Simulation summary

r2SCAN+rVV10 run on Sc-doped m-Hf0.5Zr0.5O2 (P21/c), 6.25 cat% Sc, with 1.56% compensating O vacancies, coherent with the (111) plane of the polar phase at -1% biaxial strain, in its own most stable orientation, one SQS supercell (Hf15Zr15Sc2O63) (remark: the monoclinic phase is strongly distorted) finished: mean Born effective charge of Sc = 3.92 e, mean Born effective charge of Hf = 5.19 e, mean Born effective charge of Zr = 5.28 e, mean Born effective charge of O = -2.62 e
r2SCAN+rVV10 run on Sc-doped m-HfO2 (P21/c), 6.25 cat% Sc, with 1.56% compensating O vacancies, coherent with the (001) plane of the polar phase at +2% biaxial strain, in its own most stable orientation, one SQS supercell (Hf30Sc2O63) finished: mean Born effective charge of Sc = 3.87 e, mean Born effective charge of Hf = 5.11 e, mean Born effective charge of O = -2.56 e